Simulation summary

When MgHg4STe4 (Imm2) is calculated with PET-OMAD-S (machine-learned potential), the heat of formation is -0.32 eV per atom.
When Ba2Ag2Te2Se (C2/m) is calculated with OFR2, the heat of formation is -1.18 eV per atom.
We ran PBEsol on Mg3Lu4Al intermetallic (P4/mmm) and found that its heat of formation is -0.12 eV per atom.
We ran PBEsol on BaCo2H6 (barium cobalt hydride) (P6/mmm) and found that its heat of formation is -0.28 eV per atom.
When AgGaTe2 (P3m1) is calculated with RPA@r2SCAN, the heat of formation is -0.13 eV per atom. In the lab, AgGaTe2 (I-42d) shows a formation enthalpy of -119.6 kJ/mol (298 K, EMF).
When VCo3 (I4/mmm) is calculated with PET-OMat-S (machine-learned potential), the heat of formation is -0.12 eV per atom.
When Au5SnSb (gold tin antimonide) (P4/mmm) is calculated with HSE06 (remark: doubtful: it includes the strain energy of another functional's geometry), the heat of formation is 0.04 eV per atom.
We ran PBEsol+D3(BJ) on Ca2Al2S5 (P-3m1) and found that its heat of formation is -1.77 eV per atom.
We ran vdW-DF2 on Ti2W2SSe7 (P3m1) (remark: doubtful: it includes the strain energy of another functional's geometry) and found that its heat of formation is -0.65 eV per atom.
We ran optB88-vdW on Zn2GaPN4 (I-4) and found that its heat of formation is -0.76 eV per atom.
We ran r2SCAN+D3(BJ) on Hf2VS4Te2 (P3m1) and found that its heat of formation is -1.34 eV per atom.
We ran PBEsol on BaAlO3 (barium aluminum oxide) (Pm-3m) and found that its heat of formation is -2.59 eV per atom.
When UCuAs2 (P4/nmm) is calculated with PBEsol, the heat of formation is -0.44 eV per atom.
When Pb2SeS (P4/mmm) is calculated with MACE-MPA-0 (machine-learned potential), the heat of formation is -0.55 eV per atom.
When WMoSe4 (tungsten molybdenum selenide) (Cmm2) is calculated with SCAN+rVV10, the heat of formation is -0.60 eV per atom.
We ran PBEsol on LiNaSO4 (I-4) and found that its heat of formation is -1.95 eV per atom.
When TaW5Nb (Fmm2) is calculated with MACE-MPA-0 (machine-learned potential), the heat of formation is -0.06 eV per atom.
When La4GeP2Se (Imma) is calculated with PET-OMat-S (machine-learned potential), the heat of formation is -1.53 eV per atom.
When OsTeSe (P2/m) is calculated with RPA@r2SCAN, the heat of formation is -0.12 eV per atom.
When Mn2Rh4NiPd (Cmmm) is calculated with r²SCAN (remark: doubtful: it includes the strain energy of another functional's geometry), the heat of formation is -0.16 eV per atom.
When ZrNi2Cd3 intermetallic (P6/mmm) is calculated with vdW-DF2, the heat of formation is 0.18 eV per atom.
We ran PBEsol on Ni3Ga2Se2 (nickel gallium selenide) (R-3m) and found that its heat of formation is -0.33 eV per atom.
When PbMg4S3Se2 (Imm2) is calculated with r²SCAN, the heat of formation is -1.33 eV per atom.
We ran TM on AuSnSb (gold tin antimonide) (C2) (remark: doubtful: it relaxed to a cell whose proportions differ from the given one's by over 8%) and found that its heat of formation is -0.02 eV per atom.